First-principles data

At the r2SCAN ΔSCF on r2SCAN+rVV10 geometries level, a surface Ti atom (bonded to 5 O, and to Cl of the adsorbate; 1.3 Å below the adsorbate-free surface's top heavy atom; one of 2 alike) beside the adsorbed product of the step Si2Cl6 → SiCl3* + SiCl3* (SiCl3 = trichlorosilyl) on pristine rutile TiO$_2$(110) (at a coverage of 0.87/nm²) (remark: its lab check passed, but had no case like this; the product may have lower forms; less sure for a transition metal in a compound) shows an initial-state Ti 2p3/2 chemical shift referenced to the substrate signal of 0.10 eV.